BaYZn₂Ge₂ (P-3m1); MACE-MPA-0 (machine-learned potential); lowest optical-branch frequency at the BZ center (negative for an imaginary mode) 50.82 1/cm
Lu₂CuAl₃ (Cm); MACE-MPA-0 (machine-learned potential); lowest optical-branch frequency at the BZ center (negative for an imaginary mode) 49.82 1/cm